When the cobalt manganese bromide CoMnBr4 in C2/m, no. 12 is calculated with HSE06, the theoretical layer band gap is 3.20 eV.
When the (110) surface of Sr5Ta5O17 in Pnnm (ending in O (out of SrO) over O, O, O, Ta2O2 and 2 Sr and, on the other side, ending in O over O, SrO, O, Sr, O, TaO, TaO2, Sr (out of SrO) and Sr) is calculated with r2SCAN, the mean surface energy is 1.46 J/m² and the mean tensile surface stress averaged over directions is 2.0 N/m.
When the (010) surface of ZnVO3 in Cmcm (ending in O over ZnV, from the bulk band edges) is calculated with HSE06, the electron affinity is 3.94 eV.
We ran r2SCAN on a neutral vacancy on the S sublattice (VS) in distorted perovskite strontium hafnium sulfide (site 8d at 0.2 0.55 0.69, S-rich) and found that its unrelaxed formation energy is 4.86 eV and its change of net moment is 0.0 μB.
When the complex formed by Cu in an interstitial position and Ga on the Si site (Cu_i–Ga_Si) in quartz (silicon(IV) oxide) in P3221, no. 154 is calculated with PBE0 (remark: the host may rearrange around Ga_Si–Cu_i(-2)), the transition level above valence band (0/-2) is 7.10 eV.
We ran r2SCAN on the (101) facet of CaAu2 intermetallic in Imma, no. 74 (top layer Ca, then 2 Au) and found that its work function is 2.62 eV.
When N on O's site next to Sn on Hf's site in monoclinic HfO2 in P21/c is calculated with r2SCAN (remark: some electrons of N_O–Sn_Hf(-3) may be the host's own), the binding energy (positive if they attract) (N_O(-1) + Sn_Hf(-2) → N_O–Sn_Hf(-3)) is -0.64 eV.
We ran HSE06 on the complex formed by a vacancy on the B sublattice and C on the N site (VB–CN) in h-boron nitride (remark: C_N–v_B(-3) may not be converged; C_N–v_B can rearrange into a lower defect) and found that its net spin moment (charge -3) is 1 μB.
We ran r2SCAN with HSE06 band edges on Ag vacancy in AgGeSbO5 in C2/c (remark: further charges may be stable) and found that its zero phonon line (electron capture at charge 0) is 1.06 eV, its relaxation energy (electron capture at charge 0) is 0.71 eV, its mean phonon energy (electron capture at charge 0) is 57 meV, its lower bound on the Huang Rhys factor (electron capture at charge 0) is 12.4 and its classical barrier to nonradiative capture (electron capture at charge 0) is 0.04 eV.
When the B–Mo antisite pair in Mo2BC (molybdenum boron carbide) in Cmcm, no. 63 (charge: 0) is calculated with r2SCAN (remark: ends as another defect, in which an exchanged atom lies far from the site that it was given), the energy to exchange two nearby atoms is 7.59 eV.
When the (001) surface of SrAl2O4 in C2 (ending in O over Sr, from the bulk band edges) is calculated with HSE06, the electron affinity is 0.87 eV.
When a neutral vacancy on the Zn sublattice (v_Zn) in bismuth zinc vanadium oxide BiZn2VO6 in P-1, no. 2 (site 2i at 0.28 0.39 0.67, Zn-rich) is calculated with r2SCAN, the formation energy is 6.11 eV.
We ran r2SCAN+rVV10 with HSE06 band edges on a vacancy on the Ba sublattice (VBa) in BaMg5Bi4 intermetallic in P-3m1, no. 164 (in the growth that favours it most) and found that its formation energy with Fermi level in mid gap is 0.66 eV.
When a vacancy on the Br sublattice (VBr) in BrHK2O in P21/m, no. 11 is calculated with r2SCAN with HSE06 band edges, the emission width at 300 K (hole capture at charge 0) is 0.49 eV.
When a vacancy on the O sublattice (VO) in BaZnO2 (barium zinc oxide) in P3121, no. 152 is calculated with DD-RSH-CAM (remark: further charges may be stable), the transition level above valence band (+2/+1) is 3.09 eV, the transition level below conduction band (+2/+1) is 2.35 eV, the transition level above valence band (+1/0) is 3.52 eV and the transition level below conduction band (+1/0) is 1.92 eV.
We ran RPA+ on HSE06's orbitals on La migration by the interstitial mechanism in Si3N4 (β-phase, charge +3) (remark: this method missed its lab check) and found that its migration barrier (along [0 0 1]) is 0.34 eV.
When Li on Be's site in chalcopyrite BeSiAs2 in I-42d (in the growth that favours it most) is calculated with r2SCAN with HSE06 band edges, the formation energy with Fermi level at valence band top (charge 0) is 1.39 eV and the formation energy with Fermi level at valence band top (charge -1) is 1.45 eV.
We ran r2SCAN+rVV10 with HSE06 band edges on F on the O site (FO) in Bi2O2Se (bismuth oxyselenide) in C2/c, no. 15 (in the growth that favours it most) and found that its formation energy with Fermi level in mid gap is -0.19 eV.
We ran r2SCAN on a self-trapped hole in CuBO2 in I-42d and found that its trapping energy is 0.56 eV, its level above valence band is 1.29 eV, its distortion energy is 0.73 eV and its hopping barrier is 0.13 eV.
When the complex formed by a substitutional Ga atom and a substitutional Ga atom (GaSi–GaSi) in diamond cubic elemental silicon is calculated with r2SCAN, the transition level above valence band (0/-1) is 0.27 eV and the transition level above valence band (-1/-2) is 0.66 eV.
We ran r2SCAN with HSE06 band edges on sodium-site holmium in NaCuTiS3 in Pnma (at the defect's most favorable μ limit) (remark: further charges may be stable) and found that its formation energy with Fermi level at valence band top (charge +2) is -0.35 eV.
When the (010) facet of LaPt2Cu3 intermetallic in Cmmm, no. 65 (top layer half a layer of LaCu, then Cu) is calculated with r2SCAN, the outer atoms move out from slab middle (La) is -0.46 Å and the outer atoms move out from slab middle (Cu) is -0.10 Å.
We ran DD-RSH-CAM on F on the S site (FS) in Mo2SSe3 in P3m1, no. 156 and found that its transition level above valence band (+1/0) is 0.32 eV and its transition level below conduction band (+1/0) is 0.90 eV.
When a vacancy on the O sublattice (VO) in RuC4O4 (ruthenium tetracarbonyl) in Ibam, no. 72 (site 8j at 0.09 0.4 0, in the growth that favours it most) is calculated with r2SCAN+rVV10 with HSE06 band edges, the formation energy with Fermi level at valence band top (charge 0) is 2.95 eV, the formation energy with Fermi level at valence band top (charge -1) is 4.03 eV and the formation energy with Fermi level at valence band top (charge -2) is 5.72 eV.